Simulation summary

compound; symmetry; theory; mean Y Bader volume [Å³]; mean Fe Bader volume [Å³]; mean Te Bader volume [Å³]
yttrium iron telluride (Y5Fe2Te2); Cmcm; r2SCAN+rVV10; 19.6; 25.6; 39.5